Computed values

Crystal	Theory	Remark	Contact potential [eV]
NiSi$_2$(111)/LaNi$_2$(111)	r2SCAN+rVV10	-	1.62
SrGa$_4$(112)/PtGe$_2$(101)	r2SCAN+rVV10	the work of separation and contact potential missed their lab checks	-0.72
YPt$_3$(100)/HfB$_2$(10-11)	r2SCAN+rVV10	the work of separation and contact potential missed their lab checks	0.80
Ti$_2$N(210)/Co$_2$Al$_9$(101)	r2SCAN+rVV10	the work of separation and contact potential missed their lab checks	-0.27